Simulation summary

1. ordered Ba$_{0.5}$Sr$_{0.5}$YF$_5$ (C2/m): DFT (r2SCAN) (remark: doubtful: the cells may differ in a second way, such as a distortion that only some of them made, so their differences needn't come from the stated change) energy of mixing from SrYF5 and BaYF5 in the Immm structure -8.695 meV/atom
2. AgKCO$_3$ (Ibca), gallium dopant on a carbon site, 1 in 4: hybrid DFT (HSE06) (remark: doubtful: the run may have ended in a false, metastable or unconverged electronic or spin state) theoretical widest gap near the Fermi level 3.443 eV, theoretical gap between filled and empty levels 0.000 eV
3. Cs$_3$Cl$_2$Br (P$\bar{3}$m1), (11$\bar{2}$0) face, 9.9 Å film: HSE06@PBE electron affinity 1.1 eV
4. Ni$_7$Cr (Fm$\bar{3}$m), neutral carbon in an interstitial position, 32-atom cell: DFT (r2SCAN) density of states within about 0.4 eV of the Fermi level 1.140 states/eV per atom, spin polarisation near the Fermi level -26.23 %, net spin moment of the cell 26.76 μB, largest spin moment on one atom 2.708 μB
5. CaPd4Ge2 (P42/mnm), Ag substituting for Pd, 1 in 16: DFT-PBEsol density of states within about 0.4 eV of the Fermi level 0.458 states/eV per atom
6. 2H-TaSe$_2$, carbon dopant on a selenium site, 1 in 16: r²SCAN+D3(BJ) substitution energy 2.4 eV
7. Ti3Mn5In (Imm2): WC (remark: doubtful: it includes the strain energy of another functional's geometry) energy of mixing from Ti8In and Mn8In in the I4/mmm structure -139.6 meV/atom
8. Sn$_7$GaAg$_2$Au$_2$ (Cm), close pair: DFT-PBEsol (remark: doubtful) interaction energy of the pair (negative for attraction) -0.042 eV
9. LiInSi2O6 (C2/c), (001) surface, 5.1 Å film: DFT (r2SCAN) mean distance to the nearest neighbour 1.679 Å, distance between the film's outermost nuclei 5.186 Å, shortest distance between two atoms 1.571 Å
10. ordered LiBr$_{0.5}$I$_{0.5}$ (I$\bar{4}$2d), (110) face, 8.6 Å film: r²SCAN+D4 electron affinity 1.7 eV
11. Al$_3$Ga$_2$RuSc$_3$ (P$\bar{6}$2m): PET-MAD-S 1.6 (machine-learned potential) bulk modulus 92 GPa
12. In4PAsSb2 (P3m1), (11-20) surface, 4.4 Å film: hybrid DFT (HSE06) electron affinity 3.4 eV
13. Cu$_2$PtFe (P4mm), (110) face, 9.5 Å film: hybrid DFT (HSE06) work function 4.6 eV
14. HfV3In2C2 (P3m1), (11-20) surface, 6.1 Å film: r²SCAN+rVV10 surface energy 2.4 J/m2
15. In$_3$CuIr$_2$Mg$_3$ (P$\bar{6}$2m), (10$\bar{1}$0) face, 19.8 Å film: HSEsol (remark: doubtful: it includes the strain energy of another functional's geometry) surface energy 1.5 J/m2
16. Ga2Al2BAs5 (R3m): hybrid DFT (HSE06) formation energy -0.3 eV/atom